First-principles data

| Formula | Space group | System | Method | Result |
|---|---|---|---|---|
| EuAg3MgIr3(SO4)8 | C2/m | - | r2SCAN meta-GGA | heat of formation -1.37 eV/atom |
| Ag30Cu4Te3I32 | P2 | (001) facet, slab: large | RPBE | Ead of H using RPBE 0.86 eV; *CO adsorption energy ΔE from RPBE -0.47 eV; RPBE adsorption energy difference ΔE_H − ΔE_CO 1.33 eV |
| LuHO | F-43m | - | HSE06 hybrid DFT | calculated smallest valence-to-conduction band separation at the same k-point 5.61 eV |
| LiZr2N3 | P-3m1 | - | r2SCAN meta-GGA | ionisation energy of a hydrogen-like donor 12.6 meV; effective donor Bohr radius aD 15.0 Å; ε_static (point-charge screening) 36.0 |